Calculated properties

r2SCAN+U+rVV10 run on Tl2VCl4 (I4/mmm) finished: magnetic moment = 0.00 μB/atom